{"formula": "Zr₂SrBaO₆", "sg": "Pmn2₁", "xc": "DFT-PBE", "mean distance from Ba to its 8 nearest neighbours [Å]": 2.885}